Computed values

amorphous InGaZnO4 of low density (5.24 g/cm³), O atom (bonded to 2 In and 1 Ga; 3.06 Å from the defect) at interstitial H (charge +1; as a hydroxyl; nearest metals In at 2.6 Å, In at 2.6 Å, In at 2.9 Å, Ga at 3.1 Å and In at 3.1 Å); r²SCAN (remark: such values missed their lab check; a learned potential made the glass); ¹⁷O NMR quadrupolar coupling parameter C_Q 4.21 MHz; asymmetry parameter η of the electric field gradient tensor 0.89